Calculated properties

With HSE06 + SOC, we obtain for holes in NbTlOBr₄ (space group C2) a peak thermoelectric power factor per relaxation time at 600 K for a thermopower magnitude of 100 μV/K or more of 15 ×10¹⁰ W/(m K² s).
With r2SCAN+rVV10, we obtain for GaSCl (space group Pmn21) a 1D u_rms(Ga) at 298 K of 0.110 angstrom, a 1D u_rms(S) at 298 K of 0.107 angstrom and a 1D u_rms(Cl) at 298 K of 0.149 angstrom.